* NaNi2Ga (Fm-3m): DFT (r2SCAN) E_form 0.15 eV atom⁻¹
* −1%-strained GaN with In in channel plane 2, separated from the TiC overlayer by 13 ML of AlN: our DFT code (PBE) (remark: planes in order from the GaN) sheet electron density 16.5 10¹²/cm², minimum nitride-plane buckling 0.59 Å, depth of the electron gas 3.82 Å, intersubband energy separation ΔE 0.903 eV
* KNa3Th2P4 (P-3m1, no. 164): r²SCAN+rVV10 cell volume per atom 26.2 Å³/atom
* Sc5CO4 (I4/m), (101) surface: DFT (r2SCAN) surface energy σ 1.67 J/m²
* Au/Rh/Pd(111): VASP (RPBE) d-band center -3.36 eV, minimum energy change for swapping with a second-layer atom 0.38 eV, OH adsorption energy minus the scaling prediction 0.14 eV, ORR overpotential 0.930 V
* PbGe13O28 (Cmmm, no. 65): r²SCAN+rVV10 net magnetization 0.00 μB/atom
* BaAl4 (I4/mmm, no. 139): DFT (r2SCAN) cell volume per atom 23.6 Å³/atom
* Cs2KRhF6 (Fm-3m): hybrid DFT (HSE06) calculated direct band gap 4.69 eV